DFT results

We ran DFT (r2SCAN) on Ra2LaIrO6 (radium lanthanum iridium oxide) (Fm-3m) and found that its 5d orbital population per La atom (occupied states) is 1.5, its band center ε_5d − E_F of occupied La states is -4.07 eV, its 4f orbital population per La atom (occupied states) is 0.3, its band center ε_4f − E_F of occupied La states is -3.05 eV, its 5d orbital population per Ir atom (occupied states) is 6.3 and its band center ε_5d − E_F of occupied Ir states is -4.58 eV. When Pm6ReO12 (promethium rhenium oxide) (R-3) is calculated with DFT (r2SCAN), the electron eff. mass (ab plane) is 9.0 m₀ and the electron mass parallel to the c-axis is 6.2 m₀. We ran DFT (r2SCAN) on IrPdGe2 (iridium palladium germanide) (Pmc21) and found that its calculated VBM–CBM gap is 0.0 eV. We ran DFT (r2SCAN) on Ti3Fe3Ge2Si (P-62m) and found that its V_zz at the Ge nucleus is 2.67 ×10²¹ V/m², its EFG asymmetry (Ge) is 0.14, its magnitude of the Ge quadrupole coupling constant is 12.7 MHz, its maximum germanium nuclear quadrupole resonance (NQR) frequency is 2.11 MHz, its V_zz at the Si nucleus is -0.35 ×10²¹ V/m² and its EFG asymmetry (Si) is 0.24. We ran r2SCAN+U+rVV10 on MnAuCl4 (manganese gold chloride) (C2/c) and found that its net magnetization is 0.0 Bohr magnetons per atom. When Ba3TiAs4 (barium titanium arsenide) (Pnma) is calculated with r2SCAN+rVV10, the splitting of the top two valence bands is 0.09 eV. When ScMoGe (scandium molybdenum germanide) (P4/nmm) is calculated with DFT (r2SCAN), the ΔH_f is -0.6 eV/atom. We ran DFT (r2SCAN) on HfNbSi2 (hafnium niobium silicide) (Pmc21) and found that its 5d orbital population per Hf atom (occupied states) is 3.4, its band center ε_5d − E_F of occupied Hf states is -3.14 eV, its 4d orbital population per Nb atom (occupied states) is 4.5, its band center ε_4d − E_F of occupied Nb states is -2.85 eV, its 3p orbital population per Si atom (occupied states) is 2.8 and its band center ε_3p − E_F of occupied Si states is -4.51 eV. When Sr3Tm2UP6 (strontium thulium uranium phosphide) (C2/m) is calculated with r2SCAN+rVV10 shifted to the HSE06 gap, the index of refraction at 589 nm almost perpendicular to the ab-plane is 3.56, the b-axis refractive index at 589 nm is 3.83 and the refractive index at 589 nm in a direction 4° from the a axis is 4.11. When the Ti-Ta-Mo compound TiTa6Mo2 (C2/m) is calculated with DFT (r2SCAN), the C_abs/V of a small sphere in water (400–700 nm) is 13 μm²/μm³ and the C_abs/V of a small sphere in water (700–1350 nm) is 4.6 μm²/μm³. When the Ti-Pd-Al compound Ti3Pd2Al3 (Immm) is calculated with DFT (r2SCAN), the Im ε_inter at ħω = 0.5 eV is 66, the Im ε_inter at ħω = 0.75 eV is 51, the Im ε_inter at ħω = 1 eV is 38, the Im ε_inter at ħω = 1.25 eV is 31, the Im ε_inter at ħω = 1.5 eV is 30 and the Im ε_inter at ħω = 2 eV is 22. When Mg5Au2Ge (magnesium gold germanide) (Pbam) is calculated with DFT (r2SCAN), the 5d-projected local density of states at the Fermi level per eV per gold atom is 0.034, the 4s-projected local density of states at the Fermi level per eV per germanium atom is 0.031 and the 4p-projected local density of states at the Fermi level per eV per germanium atom is 0.55.